Q: What does GGA-PBEsol give for trigonal tin lead germanide (SnPb3Ge4) (space group P3m1, no. 156)?
A: The calculated energy band gap is 0.00 eV.

Task: estimate the HSE result for ZnO (space group I4/m).
Answer: calculated energy band gap 2.80 eV
Experimentally, ZnO (adamantine, P63mc) has a band gap of 3.3 eV (300 K).

Task: estimate the r²SCAN+D3(BJ) result for Pt2SnPdSe8 (space group P-1).
Answer: density of states N(E) averaged over approximately EF ± 0.4 eV 0.177 states/eV per atom, highest phonon frequency at q = 0 for the cell used in the calculation 240.6 cm-1 and E_mix (ref. PtPdSe4 and PtSnSe4, both C2/m) 5.301 meV/atom

Q: What does DD-r²SCANH give for NaY2AgSe4 (space group P2/m) (at 3 GPa)?
A: The calculated energy band gap is 2.69 eV.

Q: What does WC give for trigonal cadmium mercury zinc sulfide (Cd3Hg2Zn3S8) (space group P3m1, no. 156) (remark: doubtful: it includes the strain energy of another functional's geometry)?
A: The E_form is -0.56 eV/atom.

Task: estimate the HSE result for tetragonal intermetallic PdNi2Ga (space group P4/mmm, no. 123) (remark: doubtful: it relaxed to a cell whose proportions differ from the given one's by over 8%; without LO-TO splitting).
Answer: highest-frequency Γ mode without LO–TO splitting 242 cm-1

Task: estimate the SevenNet-l3i5 (machine-learned potential) result for Sn6S5Se (space group C2/m) (on the lattice of Pb6S5Se).
Answer: min. optical phonon freq. at Γ (imag. as negative) -96.14 cm-1

Q: What does TASK give for monoclinic TaNS (space group C2/m, no. 12)?
A: The calculated minimum direct band gap is 2.291 eV.

Task: estimate the r²SCAN result for BaSrCdSb2 (space group Cm).
Answer: E_form -1.05 eV/atom

Task: estimate the r²SCAN result for rhombohedral platinum nickel selenide (PtNi3Se6) (space group R3, no. 146).
Answer: E_form -0.30 eV/atom

Q: What does GGA-PBEsol give for tetragonal tin germanide (SnGe3) (space group P-4m2, no. 115)?
A: The density of states N(E) averaged over approximately EF ± 0.2 eV is 0.060 states/eV per atom.

Task: estimate the SevenNet-l3i5+D3(BJ) (machine-learned potential) result for trigonal Na2TeF6 (space group P-31m, no. 162).
Answer: min. optical phonon freq. at Γ (imag. as negative) -30.12 cm-1

Task: estimate the GGA-PBEsol result for AuP (space group Imma).
Answer: min. optical phonon freq. at Γ (imag. as negative) 48.18 cm-1

Task: estimate the r²SCAN+rVV10 result for rhombohedral HgPb3Se2Te2 (space group R-3m, no. 166).
Answer: E_form -0.42 eV/atom

Q: What does PET-OMat-S (machine-learned potential) give for tetragonal copper mercury gallium telluride (CuHg2GaTe4) (space group I-42m, no. 121)?
A: The G_Hill is 16.82 GPa, the isotropic Young's modulus in the Voigt–Reuss–Hill (VRH) scheme is 44.12 GPa, the second-order elastic constant C11 is 52.69 GPa, the second-order elastic constant C12 is 30.87 GPa, the second-order elastic constant C13 is 33.15 GPa and the second-order elastic constant C33 is 51.68 GPa.

Task: estimate the PBEsol+SOC result for cubic intermetallic YLaIrZn (space group F-43m, no. 216).
Answer: density of states N(E) averaged over approximately EF ± 0.2 eV 0.547 states/eV per atom and ⟨vF⟩ 5.207 10⁵ m/s

Q: What does HSE give for tetragonal indium aluminum phosphide (InAlP2) (space group I-42d, no. 122) ((001)-plane biaxial strain: +3%, cell clamped out of plane)?
A: The min. optical phonon freq. at Γ (imag. as negative) is 90.80 cm-1.

Q: What does PET-OMat-S (machine-learned potential) give for orthorhombic VNa2I3F (space group Immm, no. 71)?
A: The V/N is 29.8 Å3/atom.

Q: What does GGA-PBEsol give for Cd3Cu2ZnO6 (space group C2)?
A: The density of states N(E) averaged over approximately EF ± 0.4 eV is 0.502 states/eV per atom, the spin polarization around the Fermi energy is -34.81 % and the largest single-site spin moment (m_max) is 0.509 Bohr magnetons.

Q: What does TASK give for rhombohedral Sc2NiSiO6 (space group R-3, no. 148)?
A: The largest single-site spin moment (m_max) is 1.726 Bohr magnetons.

Task: estimate the GGA-PBEsol result for tetragonal NaK5O2Po (space group P4/mmm, no. 123) (remark: doubtful).
Answer: average electronic part of the relative permittivity 4.011 and polarization-averaged long-wavelength refractive index 2.003

Q: What does GGA-PBEsol give for diamond cubic elemental tin (-0.5% equibiaxial strain in (110))?
A: The density of states N(E) averaged over approximately EF ± 0.2 eV is 0.068 states/eV per atom, the energy relative to the unstrained structure is 0.386 meV/atom and the average of the two in-plane principal stresses (tension taken as positive) is -0.380 GPa.

Q: What does r²SCAN give for monoclinic francium cesium rubidium hydride (Fr2Cs3RbH6) (space group Cm, no. 8)?
A: The static k value is 9.2.

Task: estimate the r²SCAN result for orthorhombic Mg3K2GeP4 (space group C222, no. 21).
Answer: static k value 13.3